Simulation summary

compound & space group & system & functional & remark & result \\
\hline
GeSi3O8 & No. 10 & Si-site B (B_Si) (site 1 of 2), 1 in every 12 substituted & DFT (PBEsol) & - & substitution energy 5.43 eV \\
Ta12SnGeSi2 & No. 202 & - & DFT (PBEsol) & - & heat of formation -0.22 eV/atom \\
SnSi2GeO8 & C2 & - & SevenNet-l3i5 (machine-learned potential) & - & shear sound speed (polycrystalline) 2.640 km s⁻¹; elastic-constant Debye temperature TD 335.9 K \\
GaB3P4 & No. 215 & - & DFT (LDA) & doubtful: it includes the strain energy of another functional's geometry & alloy formation enthalpy from the F-43m parent compounds GaP and BP 204.5 meV/atom \\
δ′-LiAl3 & - & (111) surface plane, 16.3 Å slab & DFT (PBE) & - & work function 3.88 eV \\
CdHgZnTe3 & No. 156 & (11-20) surface plane, 9.0 Å slab & PBE+D3(BJ) & - & ionisation energy 5.07 eV \\
HfNbAlC & P-3m1 & neutral Al vacancy, 32-atom cell & DFT (r2SCAN) & - & mean outward relaxation of the nearest neighbours around the defect -0.009 Å; maximum host-atom displacement Δr_max 0.090 Å \\
Cu2CoO3 & No. 59 & (100) surface plane, 3.8 Å slab & LDA+U & not the ground state; doubtful: it includes the strain energy of another functional's geometry & γ_surf 1.73 J/m2 \\
MgZnSSe & No. 160 & (11-20) surface plane, 4.0 Å slab & DFT (r2SCAN) & - & electron affinity (EA) 3.09 eV \\
Li2ClF & No. 123 & (110) surface plane, 9.5 Å slab & PBEsol+D3(BJ) & doubtful: the cells may differ in a second way, such as a distortion that only some of them made, so their differences needn't come from the stated change & γ_surf 0.21 J/m2 \\
SnGeO4 & P-421m & (100) surface, 6.9 Å film & DFT (PBE) & - & electron affinity (EA) 6.04 eV \\
Hf3ZrNb4N8 & No. 187 & - & PET-MAD-S 1.6 (machine-learned potential) & - & heat of formation -1.65 eV/atom \\
CsCl-type TiRu & - & neutral Ti monovacancy (V_Ti), in the titanium-rich limit, using a cell of 32 atoms & DFT (r2SCAN) & doubtful: it includes the strain energy of another functional's geometry & formation enthalpy 4.28 eV \\
Fe & No. 139 & substitutional Mn impurity (Mn_Fe), 1 in every 32 substituted & DFT (PBE) & - & a 2.425 Å; c-axis length 3.663 Å; average distance from the dopant site to its 12 nearest neighbors 2.486 Å; change in cell volume per atom -0.066 % \\
LiPdGaCl6 & P-31c & Si substituting for Ga, 1 in 4 & DFT (PBEsol) & - & a 6.078 Å; c-axis length 10.96 Å; average distance from the dopant site to its 6 nearest neighbors 2.240 Å; change in cell volume per atom -0.189 % \\
YFeNi3Pt & No. 187 & - & DFT (PBEsol) & doubtful: the cell and its end members may not have kept one structure & alloy formation enthalpy from the P-6m2 parent compounds YFeNi4 and YFePt4 -24.45 meV/atom \\
Ti2NbAlC2 & No. 156 & Nb-site W (W_Nb) (6-fold site), 1 in every 8 substituted & DFT (PBE) & - & density of states within about 0.4 eV of the Fermi energy 0.330 states/eV per atom \\
CoBi2SnO6 & No. 146 & neutral Bi monovacancy (V_Bi) (site 2 of 2), calculated in a cell of 30 atoms & DFT (PBEsol) & - & calculated largest Eg near the Fermi energy 0.309 eV; calculated electronic gap between occupied and empty levels 0.000 eV \\
Al2Ga2P2AsSb & No. 8 & (010) surface plane, 4.0 Å slab & DFT (PBEsol) & - & electron affinity (EA) 3.78 eV \\
HfTiGe2O8 & No. 2 & - & DFT (PBEsol) & - & calculated density 6.667 g/cc; average nearest-neighbor distance ⟨dNN⟩ 1.913 Å; a 4.557 Å; b 5.417 Å; c-axis length 5.452 Å; mean Ti–neighbor distance (6 nearest neighbors) 1.967 Å \\
Zn2SeS & No. 115 & S-site I (I_S), 1 in every 8 substituted & DFT (r2SCAN) & - & calculated largest Eg near the Fermi energy 2.077 eV; calculated electronic gap between occupied and empty levels 0.000 eV \\
MoSSe & No. 164 & freestanding sheet, 2 monolayers & LDA (VWN) & - & calculated Eg^dir 1.615 eV \\
PdPtTeSeS2 & - & freestanding sheet & DFT (PBEsol) & doubtful & electron affinity (EA) 3.84 eV \\
CeCo2Si2 & No. 139 & (100) surface plane, 3.9 Å slab & DFT (r2SCAN) & - & ionisation energy 4.11 eV \\